Computed values

Crystal; Space group; Case; Theory; Remark; Result
diamond-cubic germanium; Fd-3m; N_Ge–V_Ge, spin magnetic moments of 0 and 1 μB in charge states -1 and -2, respectively; HISS; "the spin is unsure; other motions may carry the capture; such barriers missed their lab check, and real ones can be far lower"; Marcus barrier for hole capture in charge state -2 0.42 eV
the reaction MoO2(acac)2(g) + 7/4 CO(g) → Mo(s) + 7/4 CH3CHCHC(CH3)O(g) + 3 CO2(g); -; acac: acetylacetonate; optB88-vdW//rev-vdW-DF2; this method missed its lab check, putting depositions too far uphill; "electronic contribution to the reaction energy 0.66 eV; reaction free energy at 200 °C with each gas at 1 bar -0.81 eV; reaction free energy at 300 °C with each gas at 1 bar -1.11 eV; reaction free energy at 400 °C with each gas at 1 bar -1.41 eV"
pair of neutral S and Se atoms in vacuum; -; lowest electronic state found, head-on collision, vs. center-of-mass energy; scalar-relativistic Hartree-Fock; not checked against measurements; "internuclear separation at closest approach for E = 1 eV 1.680 angstrom; internuclear separation at closest approach for E = 3 eV 1.610 angstrom; internuclear separation at closest approach for E = 10 eV 1.463 angstrom; internuclear separation at closest approach for E = 30 eV 1.268 angstrom; internuclear separation at closest approach for E = 100 eV 0.998 angstrom; internuclear separation at closest approach for E = 300 eV 0.736 angstrom"
pair of neutral O and Re atoms in vacuum; -; most stable electronic state found, E = 0 for the dissociated atoms; scalar-relativistic Hartree-Fock; "not checked against measurements; lacks spin-orbit coupling, which matters here"; "pair interaction energy at an interatomic distance of 1.4 Å 2.886 eV; pair interaction energy at an interatomic distance of 1.5 Å 0.307 eV"
SiO2; P3121; α-quartz structure, in tension along [10-1-1], other stresses relaxed; RPBE; "the structure may change to another form before the highest stress; the indices depend on the axes' setting, which may be turned 180° about c from the usual one"; "true tensile stress at 2.1% strain 1.85 GPa; true tensile stress at 2.5% strain 2.27 GPa; true tensile stress at 3.8% strain 3.97 GPa; true tensile stress at 5% strain 5.93 GPa; true tensile stress at 7.5% strain 10.3 GPa; true tensile stress at 10% strain 14.9 GPa"
reaction of H2O with GeF(SiH3)3 in water to give GeF(OH)(SiH3)2 and SiH4; -; undissociated species, c = 1 mol/L, pure H2O as implicit solvent only; PBE0-D3(BJ)/SMD//B3LYP-D4; checked against only a few measurements; Gibbs free energy of reaction at 25 °C -9.4 kJ mol⁻¹
third transition state in the aqueous cleavage of the Si-N bond of Si(NHSiH3)3-NH2 (a cluster model of silicon nitride) by water (helped by acetic acid); -; "3 further explicit waters, etchant at 1 mol/L, associative path; at this point: Si-N breaks"; ωB97M-V/SMD//B3LYP-D4; -; "Wiberg bond index (WBI) for the Si-N bond to the departing group 0.19; IAO-derived charge of the silicon center 1.74 e; leaving N atom charge (IAO) -0.81 e"
an isolated pair of neutral Co and I atoms; -; lowest electronic state found, relative to the separate atoms; scalar-relativistic ωB97M-V; not checked against measurements; "pair interaction energy at an interatomic distance of 0.3 Å 8836.2 eV; pair interaction energy at an interatomic distance of 0.35 Å 5957.5 eV; pair interaction energy at an interatomic distance of 0.4 Å 4174.6 eV; pair interaction energy at an interatomic distance of 0.45 Å 2989.2 eV; pair interaction energy at an interatomic distance of 0.5 Å 2133.8 eV; pair interaction energy at an interatomic distance of 0.6 Å 1145.1 eV"